Calculations on CFeY2Zn (P4/mmm) (under uniaxial strain of +1.2% in the [110] direction) with HSE12s yield a density of states N(E) averaged over approximately E_F ± 0.2 eV of 0.390 states/eV per atom, an E_strained − E_unstrained of 0.886 meV/atom and a uniaxial tensile stress (negative in compression) of 1.343 GPa.
Calculations on SSeTe2Zr2 (P3m1) with HSE06+D3(BJ) yield a density of states N(E) averaged over approximately E_F ± 0.2 eV of 0.115 states/eV per atom, a G_VRH of 29.14 GPa, a VRH-averaged elastic modulus E of 70.02 GPa, an elastic modulus C11 of 102.7 GPa, an elastic modulus C12 of 19.32 GPa and an elastic modulus C13 of 14.33 GPa.
With DFT-LDA, we obtain for CoHfMoTi (P4mm) a density of states N(E) averaged over approximately E_F ± 0.2 eV of 0.963 states/eV per atom, a mean Fermi velocity ⟨v_F⟩ of 2.856 10⁵ m/s and a largest on-site spin moment of 0.000 μB.
With OFR2, we obtain for AlHf2N MAX phase (P6_3/mmc) a density of states N(E) averaged over approximately E_F ± 0.2 eV of 0.341 states/eV per atom.